Compound	System	Theory	Remark	Result
ZrAl3(001) contact on MoSe2(0001)	-	r2SCAN+rVV10 with HSE06 band edges	this method failed a lab check: a barrier's change between two metals on one substrate	n-type barrier height 0.42 eV; p-type barrier height 0.98 eV
crystalline Hf3TiC4 on an a-Al2O3 substrate, with 2 O/nm² at the interface	-	r²SCAN	a learned potential made the glass; this method failed its lab check	Φm,eff 3.414 eV
Cu3Au(111) on LiTaO3(10−10) (lithium niobate structure)	-	r2SCAN+rVV10 with HSE06 band edges	-	n-type barrier height 1.62 eV
Pd(110)/monolayer SnS junction	-	r2SCAN+rVV10 with HSE06 band edges	the sheet didn't stay whole; this method failed a lab check: a barrier's change between two contacts, against spectra	n-type barrier height 0.909 eV; p-type barrier height 1.229 eV
film of SnSe(100) [Pnma] on ThSe2(101)	-	r2SCAN+rVV10 with HSE06 band edges	-	Ev(SnSe) - Ev(ThSe2) 0.74 eV; Ec(SnSe) - Ec(ThSe2) 0.67 eV
crystalline HfSc on an a-HfSiO4 substrate, with 7 O/nm² at the interface	-	r2SCAN with HSE06 band edges	a learned potential made the glass; doubtful	p-type barrier height 5.039 eV
Au(111) on Li(100)	-	r2SCAN+rVV10	-	work of interfacial separation 2.29 J/m²; shortest distance across the interface 2.46 Å; work function of Au minus that of Li 2.25 eV
NiGe(101) contact on Mg2Si(111)	-	r2SCAN+rVV10 with HSE06 band edges	this method failed a lab check: a barrier's change between two metals on one substrate	n-type barrier height -0.05 eV; p-type barrier height 0.59 eV
P42/mnm GeO2(110) on Fm-3m HfO2(110)	-	r2SCAN+rVV10 with HSE06 band edges	-	Ev(GeO2) - Ev(HfO2) 0.17 eV; Ec(GeO2) - Ec(HfO2) -1.51 eV
Fm-3m LaSe(100) on P42/mnm SnO2(100)	-	r2SCAN+rVV10	-	shortest distance across the interface 2.08 Å; interface dipole barrier -3.29 eV
Nb3Sn/AlN(10-10) contact	-	r²SCAN	-	interfacial energy 2.37 J/m²
RuAl/InGaAs2(001) contact	-	r2SCAN with HSE06 band edges	this method failed a lab check: a barrier's change between two contacts on one III–V crystal; this method failed a lab check: a barrier's change between two nitrides or other such compounds on Si or Ge	n-type barrier height -0.02 eV; p-type barrier height 0.54 eV
Cmc21 Si2N2O(110) on Fm-3m HfN(100)	-	r2SCAN+rVV10	this method missed its lab check	electronic contribution to the film's out-of-plane dielectric constant 3.20
WSi2(001) on BaTe(100)	-	r2SCAN+rVV10	-	shortest distance across the interface 2.67 Å; interface dipole barrier 1.34 eV
hexagonal NbN(10-11) on TaBO4(100)	-	r2SCAN+rVV10	-	shortest distance across the interface 2.05 Å; interface dipole barrier -1.26 eV
bilayer with ZrSeS on top of PtSeTe	-	HSE06 with r2SCAN's spin-orbit shift	unreliable, as it has next to no gap	theoretical band gap Eg of PtSeTe 1.131 eV; theoretical band gap Eg of ZrSeS 1.376 eV
TaSi2/Si(001) contact, with Zr segregated at the interface	-	r²SCAN	-	interfacial energy 1.20 J/m²
TaSi2/Si(001) contact, with Se segregated at the interface	-	r2SCAN with HSE06 band edges	this method failed its lab check	n-type barrier height 0.41 eV; p-type barrier height 0.71 eV
film of Zn2V2O7(110) on BaO2H2(001)	-	r2SCAN+rVV10 with HSE06 band edges	-	Ev(Zn2V2O7) - Ev(BaO2H2) -0.40 eV; Ec(Zn2V2O7) - Ec(BaO2H2) -3.43 eV
Li2O(111) on Sb2Te3(0001)	-	r2SCAN+rVV10	-	work of interfacial separation 0.29 J/m²; shortest distance across the interface 2.88 Å; interface dipole barrier -0.53 eV
film of Ba2OTe(001) on ZrOS(100)	-	r2SCAN+rVV10 with HSE06 band edges	-	Ev(Ba2OTe) - Ev(ZrOS) 0.38 eV; Ec(Ba2OTe) - Ec(ZrOS) -0.69 eV
film of CdSnAs2(100) on cubic CdS(100), coincidence cell 2	-	r2SCAN+rVV10 with dielectric-dependent hybrid r2SCAN band edges	not checked against measurements	Ev(CdSnAs2) - Ev(CdS) 1.40 eV; Ec(CdSnAs2) - Ec(CdS) -1.02 eV
Te in place of Ge or Si at the interface of PtSi(110) on Si0.5Ge0.5(111)	1.25×10¹⁴ per cm²	HSE	a nearly equal site gives another shift; the Fermi level reaches a band edge; a lone dopant may differ; an idealized interface; the same calculation in r2SCAN failed its lab check	electron Schottky barrier height 0.30 eV; Schottky barrier height for holes 0.62 eV
TiSi(210) contact on AlGaN2(010) [wurtzite (10-10)]	-	r2SCAN+rVV10 with HSE06 band edges	this method failed a lab check: a barrier's change between two metals on one substrate	n-type barrier height 1.97 eV; p-type barrier height 2.42 eV